Calculated properties

Formula & Symmetry & Theory & Result \\
\hline
YPdCu & C2/m, No. 12 & DFT (r2SCAN) & Bader partial charge averaged over Y sites 1.72 e; Bader partial charge averaged over Pd sites -1.18 e; Bader partial charge averaged over Cu sites -0.54 e \\
La2Pt5Si & Imm2 & DFT (r2SCAN) & Bader partial charge averaged over La sites 1.73 e; Bader partial charge averaged over Pt sites -1.04 e; Bader partial charge averaged over Si sites 1.71 e \\
MgZnS2 & R3m, No. 160 & DFT (r2SCAN) & Bader partial charge averaged over Mg sites 1.67 e; Bader partial charge averaged over Zn sites 0.97 e; Bader partial charge averaged over S sites -1.32 e \\
MgZnO2 & I-42d, No. 122 & DFT (r2SCAN) & Bader partial charge averaged over Mg sites 1.73 e; Bader partial charge averaged over Zn sites 1.25 e; Bader partial charge averaged over O sites -1.49 e \\
K2SeS3 & P21/c, No. 14 & r2SCAN+rVV10 & Bader partial charge averaged over K sites 0.82 e; Bader partial charge averaged over Se sites 0.61 e; Bader partial charge averaged over S sites -0.75 e \\
Sc6Zr2N & C2/c, No. 15 & DFT (r2SCAN) & Bader partial charge averaged over Sc sites 0.85 e; Bader partial charge averaged over Zr sites -1.51 e; Bader partial charge averaged over N sites -2.10 e \\
K2FeP2S6 & P21/c, No. 14 & DFT (r2SCAN) & Bader partial charge averaged over K sites 0.86 e; Bader partial charge averaged over Fe sites 1.15 e; Bader partial charge averaged over P sites 1.37 e; Bader partial charge averaged over S sites -0.94 e \\
Ba6Au3N2 & I4/mmm, No. 139 & DFT (r2SCAN) & Bader partial charge averaged over Ba sites 1.23 e; Bader partial charge averaged over Au sites -1.27 e; Bader partial charge averaged over N sites -1.79 e \\
LiPd4P2 & Cmmm, No. 65 & DFT (r2SCAN) & Bader partial charge averaged over Li sites 0.90 e; Bader partial charge averaged over Pd sites -0.19 e; Bader partial charge averaged over P sites -0.07 e \\
Y3Ga5 & Cmcm, No. 63 & DFT (r2SCAN) & Bader partial charge averaged over Y sites 1.57 e; Bader partial charge averaged over Ga sites -0.94 e \\
Ca2AcPaSb4 & P2/m, No. 10 & r2SCAN+rVV10 & Bader partial charge averaged over Ca sites 1.43 e; Bader partial charge averaged over Ac sites 1.73 e; Bader partial charge averaged over Pa sites 1.72 e; Bader partial charge averaged over Sb sites -1.58 e \\
SrAg5Sn7 & Imm2, No. 44 & DFT (r2SCAN) & Bader partial charge averaged over Sr sites 1.38 e; Bader partial charge averaged over Ag sites -0.22 e; Bader partial charge averaged over Sn sites -0.04 e \\
Li4CaP2 & R-3m, No. 166 & DFT (r2SCAN) & Bader partial charge averaged over Li sites 0.85 e; Bader partial charge averaged over Ca sites 1.44 e; Bader partial charge averaged over P sites -2.42 e \\
Ca3Au7Sn3 & P63/m, No. 176 & DFT (r2SCAN) & Bader partial charge averaged over Ca sites 1.44 e; Bader partial charge averaged over Au sites -0.77 e; Bader partial charge averaged over Sn sites 0.34 e \\
CaYPd4Al2 & P-6m2, No. 187 & DFT (r2SCAN) & Bader partial charge averaged over Ca sites 1.40 e; Bader partial charge averaged over Y sites 1.78 e; Bader partial charge averaged over Pd sites -1.53 e; Bader partial charge averaged over Al sites 1.48 e \\
NaLaCd2O4 & I4/mmm & DFT (r2SCAN) & Bader partial charge averaged over Na sites 0.86 e; Bader partial charge averaged over La sites 2.06 e; Bader partial charge averaged over Cd sites 1.20 e; Bader partial charge averaged over O sites -1.33 e \\
La8Ru2Ir3 & C2/m & DFT (r2SCAN) & Bader partial charge averaged over La sites 1.13 e; Bader partial charge averaged over Ru sites -1.77 e; Bader partial charge averaged over Ir sites -1.84 e \\
Y5CuSe4 & C2/m, No. 12 & DFT (r2SCAN) & Bader partial charge averaged over Y sites 1.70 e; Bader partial charge averaged over Cu sites -2.21 e; Bader partial charge averaged over Se sites -1.57 e \\
ZnCm6Si2S14 & P3, No. 143 & DFT (r2SCAN) & Bader partial charge averaged over Zn sites 0.98 e; mean net Bader charge per curium atom 1.89 e; Bader partial charge averaged over Si sites 2.72 e; Bader partial charge averaged over S sites -1.27 e \\
Ca6RhCu2 & P21/c, No. 14 & DFT (r2SCAN) & Bader partial charge averaged over Ca sites 1.11 e; Bader partial charge averaged over Rh sites -2.53 e; Bader partial charge averaged over Cu sites -2.08 e \\
Fe3Pd12Cu & P4/mmm, No. 123 & DFT (r2SCAN) & Bader partial charge averaged over Fe sites 0.85 e; Bader partial charge averaged over Pd sites -0.24 e; Bader partial charge averaged over Cu sites 0.28 e \\
Ba4Rh & Cmce, No. 64 & r2SCAN+rVV10 & Bader partial charge averaged over Ba sites 0.50 e; Bader partial charge averaged over Rh sites -2.00 e \\
CeNiNpO6 & P-31c, No. 163 & r2SCAN+U & Bader partial charge averaged over Ce sites 2.50 e; Bader partial charge averaged over Ni sites 1.35 e; Bader partial charge averaged over Np sites 2.82 e; Bader partial charge averaged over O sites -1.11 e \\
Y2CrPt3Si4 & P-4m2 & DFT (r2SCAN) & Bader partial charge averaged over Y sites 1.80 e; Bader partial charge averaged over Cr sites 0.63 e; Bader partial charge averaged over Pt sites -2.17 e; Bader partial charge averaged over Si sites 0.57 e \\